Simulation summary

surface decomposition of SiF$_{3}$I* to SiF$_{3}$* + I* on the Si termination of Mo$_{3}$Si(110)
functional: rev-vdW-DF2
Si-I distance in the transition state (breaking bond): 2.57 Å
magnitude of the transition state's imaginary frequency (rigid slab): 80 cm-1
net Bader charge on the adsorbate in the transition state: -0.16 e
zero-point correction to the forward barrier: -0.02 eV

coincidence interface of Al3Sc(111) with N-terminated wurtzite AlN(000-1), 4:13 surface unit cells, twist angle 13.9°, in-plane strain in AlN of 3.2% and 3.2%
functional: PBEsol
remark: the same calculation in r2SCAN missed its lab check; an idealized interface; a lower structure may exist; depends a little on the partner's thickness
work of adhesion: 3.33 J/m²

bixbyite Y$_{2}$O$_{3}$, boron interstitial (B$_{\mathrm{i}}$)
functional: r2SCAN
remark: the spin is unsure; a lower state may be missing
unpaired electrons (charge +3): 0.0
unpaired electrons (charge +2): 1
unpaired electrons (charge +1): 0.0
unpaired electrons (charge 0): 1
unpaired electrons (charge -1): 0.0

Ta (space group Im-3m), free-standing 0.65 nm diameter [100] nanowire, 6 atoms per repeat, 300 K, current along the wire
functional: PBEsol + non-self-consistent spin-orbit coupling on rescaled r²SCAN geometries
remark: not checked against measurements
ballistic conductance (Fermi level shifted by -0.2 eV): 6.39 G₀
ballistic conductance (Fermi level shifted by -0.1 eV): 6.95 G₀
ballistic conductance (Fermi level shifted by +0.1 eV): 6.99 G₀
ballistic conductance (Fermi level shifted by +0.2 eV): 7.50 G₀

otherwise bare GaN(10$\bar{1}$0), reaction Ga(CH3)2* + H* → GaCH3* + CH4(g) (elimination from an adsorbed fragment; the group's CH3 leaves with the other site's H) at two bonded surface atoms (Ga-H and N-Ga(CH3)2), A = 1.32 nm² per surface cell
functional: r²SCAN+rVV10
zero-point correction to the activation barrier: -0.04 eV
zero-point correction to the reaction energy (to the separated products): 0.03 eV

gas-phase reaction Ir(allyl)(C2H4)2 + NH3 → Ir(NH2)(C2H4)2 + propene
functional: ωB97M(2)//PBE0-D3(BJ)
remark: not checked against measurements; the saddle lies below the separated products; the barrier from the reactants' complex may be much higher
activation enthalpy at 298 K (one step, from separated reactants): 112.3 kJ/mol

the aqueous cleavage of the Si-O bond of Si(OH)F2-OSiH3 (a cluster model of SiO2) by HF2⁻, 6 further explicit waters, etchant at 1 mol/L, associative path
functional: PBE0-D3(BJ)/SMD//B3LYP-D4
remark: this method missed its lab check
Gibbs energy of the fourth transition state relative to the separated reactants (Si-O breaks, 25 °C): 18.2 kJ/mol
Gibbs energy of the product complex relative to the separated reactants (25 °C): -11.8 kJ/mol

Br⁻ + SiHF⁺ ion-pair channel of gas-phase SiHFBr under electron impact
functional: B2GP-PLYP-D3(BJ)//ωB97X-D3(BJ)
remark: not checked against measurements
thermochemical threshold energy at 0 K: 8.80 eV

gaseous NO3, name: the neutral radical of the nitrato ligand
functional: ωB97M-V without VV10//ωB97X-D3(BJ)
remark: not checked against measurements
mean static electronic polarizability: 4.19 Å³

hexagonal GeO$_{2}$, fluorine interstitial (F$_{\mathrm{i}}$)
functional: r2SCAN
distance from the F atom to its nearest neighbour, Ge (charge +1): 1.89 Å
distance from the F atom to its nearest neighbour, Ge (charge 0): 1.85 Å

cyclo-C(CF$_{3}$)CHC(CF$_{3}$)OSiHO_ads at the Ir(111) surface
functional: RPBE//rev-vdW-DF2
remark: the same calculation in rev-vdW-DF2 missed its lab check
formation energy (against HF(g), CH4(g), H2O(g), SiH4(g) and H2(g)): 9.65 eV

amorphous In-Ga mixed oxide with a molar In-to-Ga ratio of 3:1, O atom (bonded to 2 In and 1 Ga; 1.70 Å from the defect) at an O vacancy holding two H (charge +2; as one H on metal and a hydroxyl; the missing O was bonded to 1 In and 2 Ga; nearest metals Ga at 1.7 Å, Ga at 2.2 Å, In at 2.4 Å, In at 3.2 Å and Ga at 3.4 Å)
functional: LAK on r²SCAN geometries
remark: such values missed their lab check; a learned potential made the glass; includes a lasting rearrangement of the glass; the sign means little, as η is near 1
quadrupole coupling C_Q of ¹⁷O: 2.30 MHz